First-principles data

Within r2SCAN+rVV10, a neutral K vacancy in K2Ta3Cl9 in C2/m (K-rich) is found to have a formation energy of 3.34 eV.
Within r2SCAN with HSE06 band edges, a substitutional nitrogen impurity at the oxygen site (N_O) in Ba₂Nb₂O₇ (barium niobium oxide) in Cmc2₁ (4a site at (0, 0.15, 0.98)) is found to have a transition level above valence band (+3/+2) of 1.26 eV, a transition level below conduction band (+3/+2) of 3.00 eV, a transition level above valence band (0/-1) of 1.91 eV and a transition level below conduction band (0/-1) of 2.34 eV.
CO₂ (100) in P4₂/mnm (O-terminated, with C beneath) was studied in r2SCAN+rVV10, where its tensile surface stress averaged over directions equals 0.1 N/m.
N on O's site in LaVO4 in P21/c (site 4e at 0.34 0.61 0.02) was studied in r2SCAN with HSE06 band edges (remark: further charges may be stable), where its transition level above valence band (+3/+1) equals 1.79 eV, its transition level below conduction band (+3/+1) equals 3.36 eV, its transition level above valence band (+1/-1) equals 2.14 eV and its transition level below conduction band (+1/-1) equals 3.01 eV.
Nb on Hf's site in CuInHfS4 in Imma was studied in r2SCAN with HSE06 band edges, where its emission width at 300 K (hole capture at charge 0) equals 0.25 eV.
Within PBE0, Ba on Hf's site next to N on O's site in monoclinic HfO2 in P21/c (remark: Ba_Hf–N_O(+4) may not be converged; the host may rearrange around Ba_Hf–N_O(+4); the host may rearrange around Ba_Hf(0)) is found to have a binding energy (positive if they attract) (Ba_Hf(0) + N_O(+4) → Ba_Hf–N_O(+4)) of 2.06 eV.
Within r2SCAN+U, the (010) surface plane of Na₂TiCl₄ (sodium titanium chloride) in Pbam (Cl-terminated, with Ti beneath, from the bulk band edges) is found to have an electron affinity of 2.29 eV.
Within r2SCAN with HSE06 band edges, interstitial Al in Li3AlF6 in Pna21 (remark: further charges may be stable) is found to have an emission width at 300 K (hole capture at charge +1) of 0.99 eV.